Computed values

Within rSCAN, CdPb4SSe4 (I4/m) (fixed MgPb4SSe4 cell) is found to have a calculated band gap of 1.04 eV. Ag8Li (P-3m1) was studied in HSE, where its calculated band gap equals 0.00 eV. Within r2SCAN-L, Co2Ni3PtSi6 (Pm) is found to have a calculated band gap of 0.00 eV. CrO4Rb3 (I-42m) (fixed K3CrO4 cell) was studied in HSE, where its calculated band gap equals 2.53 eV. Mg3TaO4 (Cmmm) was studied in WC (remark: doubtful: a missing or small moment may come from starting with too little spin, or none), where its calculated band gap equals 0.00 eV. Within HSE12s, RuNi2Al3 (P4/mmm) is found to have a calculated band gap of 0.00 eV. Within HSE06+D3(BJ), C14H8Se2 (P21/c) (fixed C14H8S2 cell) is found to have a calculated band gap of 3.03 eV. Al2GeTe (I-42d) (P = 4 GPa) was studied in HSE, where its calculated band gap equals 1.53 eV.